DFT results

Compound, Case, Functional, Remark, Fermi contact coupling A_iso of ¹⁷O [MHz], Oxygen-17 principal hyperfine parameter A of smallest magnitude [MHz], Principal ¹⁷O hyperfine coupling constant of intermediate magnitude [MHz], ¹⁷O HFC tensor principal value of greatest magnitude [MHz]
amorphous In-Ga-O with In:Ga = 1:5, "O atom (neighbours Ga at 1.89 Å (which has 3 O), Ga at 1.91 Å (5 O), In at 2.04 Å (6 O); 3.63 Å from the defect) at an O vacancy holding one H (charge 0; as H on metal; the missing O was bonded to 3 Ga; nearest metals Ga at 1.9 Å, Ga at 1.9 Å, Ga at 2.0 Å, Ga at 3.1 Å and Ga at 3.6 Å)", r2SCAN meta-GGA, not checked against measurements; a learned potential made the glass; this form is never the stable one in HSE06, -67.9, -57.0, -57.6, -89.0